1. Pb-substituted Si3Ge (P-4m2, 4.17% of the Si sublattice, dopant concentration 1.5×10²¹ cm⁻³), chemically ordered alloy, supercell of neutral dopants, mm2 dopant site with 2 Si and 2 Ge nearest neighbors, lattice constants from undoped r2SCAN: r2SCAN (remark: not checked against measurements; another form is close in energy, and other methods may prefer it) lattice strain along c if the cell were freed 0.767 %, lattice strain perpendicular to c if the cell were freed 0.765 %, linear lattice strain per dopant density 5.08 Å³, theoretical change in the band gap from the dopants' lattice strain alone 0.051 eV
2. rhombohedral (R3m) InGaZnO4 in which 6.25% of the Zn is replaced by Sr ([Sr] = 7.7×10²⁰ cm⁻³), Ga/Zn layer-ordered crystal, charge-neutral dopants repeated periodically, cell at the pristine-host r2SCAN lattice, dopant site symmetry m (Cs): r2SCAN (remark: not checked against measurements) lattice strain along c if the cell were freed 0.692 %, lattice strain perpendicular to c if the cell were freed 0.194 %, linear lattice strain per dopant density 4.70 Å³, theoretical change in the band gap from the dopants' lattice strain alone -0.050 eV